First-principles data

1. amorphous SiO2 with 2.1 OSiMe3 and 2.1 OH per nm², band of the rock of CH3 bonded to Si (mixed with the antisymmetric Si-C stretch of CH3 bonded to Si; motion of the slab's own bonds; the 3rd highest in wavenumber of 3 such; 10 modes per cell), 1.5 nm² cell: PBEsol (remark: such values missed their lab check in r2SCAN+rVV10; one small patch, and a learned potential made the glass; less sure, as it couples to atoms that were held) harmonic freq. (intensity-weighted avg.) 673 cm^-1
2. H-terminated Si(100)-(2×1) (one H per dimer atom), band of the scissor of CH2 bonded to C and N (mixed with the antisymmetric deformation of CH3 bonded to C; one mode per cell) at the reacting site after the step Si-H* + Hf(NEtMe)4 → Si-NEtMe* + HfH(NEtMe)3, simulation cell of 1.2 nm²: PBEsol (remark: the product may have lower forms) harm. freq. 1389 cm^-1